1. B1 ScP: LDA Poisson's ratio (Hill) 0.241, polycrystalline longitudinal sound velocity 7.530 km/s, polycrystalline transverse sound velocity 4.398 km/s, Debye temperature (elastic) 557.5 K
2. cubic Sc4P3Se (Pm-3m): PBEsol Poisson's ratio (Hill) 0.230, polycrystalline longitudinal sound velocity 6.992 km/s, polycrystalline transverse sound velocity 4.139 km/s, Debye temperature (elastic) 517.1 K
3. cubic AgBr (F-43m): PBEsol Poisson's ratio (Hill) 0.448, polycrystalline longitudinal sound velocity 2.790 km/s, polycrystalline transverse sound velocity 0.861 km/s, Debye temperature (elastic) 95.11 K; vs lab value: AgBr (Fm-3m): longitudinal speed of sound = 2.9 km/s, Debye temperature = 140 K (calorimetric, Debye fit near T = 0.3 theta); AgBr (rock salt, Fm-3m): Poisson's ratio = 0.399 (single crystal, 300 K, Hill average of measured single-crystal constants, ultrasonic pulse)
4. cubic LiScAuIn (F-43m): PBEsol Poisson's ratio (Hill) 0.260, polycrystalline longitudinal sound velocity 4.372 km/s, polycrystalline transverse sound velocity 2.491 km/s, Debye temperature (elastic) 317.0 K
5. B1 BaTe: PBEsol Poisson's ratio (Hill) 0.266, polycrystalline longitudinal sound velocity 3.260 km/s, polycrystalline transverse sound velocity 1.840 km/s, Debye temperature (elastic) 175.5 K
6. cubic LuRu3B (Pm-3m): PBEsol Poisson's ratio (Hill) 0.300, polycrystalline longitudinal sound velocity 5.545 km/s, polycrystalline transverse sound velocity 2.964 km/s, Debye temperature (elastic) 408.6 K
7. CaInF6 (Fm-3m): HSE06 Poisson's ratio (Hill) 0.408
8. cubic Ba2HfPtO6 (Fm-3m): LDA Poisson's ratio (Hill) 0.267, polycrystalline longitudinal sound velocity 6.022 km/s, polycrystalline transverse sound velocity 3.397 km/s, Debye temperature (elastic) 477.9 K
9. Pt6GaSb (Fm-3m): SG4 Poisson's ratio (Hill) 0.374, polycrystalline longitudinal sound velocity 4.250 km/s, polycrystalline transverse sound velocity 1.905 km/s, Debye temperature (elastic) 256.8 K
10. Ag2CuRu (I-4m2): PBEsol Poisson's ratio (Hill) 0.370, polycrystalline longitudinal sound velocity 4.444 km/s, polycrystalline transverse sound velocity 2.019 km/s, Debye temperature (elastic) 276.9 K
11. cubic RbKS (F-43m): PBEsol Poisson's ratio (Hill) 0.305, polycrystalline longitudinal sound velocity 3.506 km/s, polycrystalline transverse sound velocity 1.859 km/s, Debye temperature (elastic) 188.2 K
12. cubic LaAu3B (Pm-3m): PBEsol Poisson's ratio (Hill) 0.425, polycrystalline longitudinal sound velocity 3.413 km/s, polycrystalline transverse sound velocity 1.231 km/s, Debye temperature (elastic) 157.2 K